DFT results

HSE06 predicts that the $\mathrm{Pt_{Ga}}$ defect in CuAu-I AlGaAs$_2$ (ordered phase of the alloy) has a distance from the Pt atom to its nearest neighbour, As (charge +1) of 2.43 Å, a displacement of the Pt atom from the lattice site (charge +1) of 0.01 Å, a distance from the Pt atom to its nearest neighbour, As (charge 0) of 2.43 Å, a displacement of the Pt atom from the lattice site (charge 0) of 0.11 Å, a distance from the Pt atom to its nearest neighbour, As (charge -1) of 2.44 Å and a displacement of the Pt atom from the lattice site (charge -1) of 0.11 Å.